Computed values

[BLYP] orthorhombic RuPdGeSi (space group Pmn2_1), (010)-oriented surface, 11.3 Å slab (remark: doubtful: it includes the strain energy of another functional's geometry): surface formation energy = 1.27 J m⁻²